{"compound": "cesium gold telluride CsAuTe2", "space_group": "#127", "method": "DFT-HSE06", "calculated E_gap [eV]": 1.3}